Computed values

Within r2SCAN with HSE06 band edges, the H interstitial in triclinic Sr2Sc2B4O11 (P-1) (in the growth that favours it most) is found to have an E_form (E_F at midgap) of 1.12 eV.
Within PBE0, B on Si's site next to a vacancy of O in alpha-quartz SiO2 (P3221) is found to have a donor level (1+/0) above E_v of 5.02 eV and an acceptor level (0/1-) above E_v of 5.63 eV.
The (001) surface of LaPdAsO (P4/nmm) (ending in As over 2 Pd) was studied in r²SCAN, where its work function equals 4.49 eV.
Within r²SCAN, the (111) facet of B2 ZnAu (Zn-terminated, with Au beneath) is found to have a work function of 4.36 eV.
The (001) surface of Mg4NiPt3 (I4/mmm) (ending in half a plane of NiPt over 2 Mg) was studied in r²SCAN, where its out-of-plane displacement of outer nickel atoms (positive away from the slab centre) equals -0.30 Å and its out-of-plane displacement of outer platinum atoms (positive away from the slab centre) equals -0.12 Å.
Within r2SCAN with HSE06 band edges, a Na vacancy in monoclinic PbNaB5O9 (P2_1/c) (in the growth that favours it most) (remark: further charges may be stable) is found to have an E_form (E_F at midgap) of 0.23 eV.
The (101) surface of CaMgGe (Pnma) (ending in CaGe over Ca, from the bulk band edges) was studied in r²SCAN, where its electron affinity (EA) equals 2.65 eV.
A Ga vacancy in orthorhombic silver cadmium gallium sulfide AgCd2GaS4 (Pmn2_1) (in the growth that favours it most) was studied in r2SCAN with HSE06 band edges (remark: further charges may be stable), where its E_form (E_F at midgap) equals 2.50 eV.